Simulation summary

* InGaZnO₄ (amorphous), Ga atom (bonded to 5 O; 3.53 Å from the defect) at an O vacancy holding one H (charge -1; as H on metal; the missing O was bonded to 2 Ga and 1 Zn; nearest metals In at 2.0 Å, In at 2.1 Å, In at 2.4 Å, Ga at 2.8 Å and Ga at 3.5 Å): DFT (r2SCAN) (remark: such values missed their lab check; a learned potential made the glass; it may ionize in a larger cell; metals trap two of the electrons, and in HSE06 such forms are almost never as stable as charge +1) quadrupole coupling C_Q of ⁷¹Ga 29.8 MHz, field-gradient asymmetry η 0.30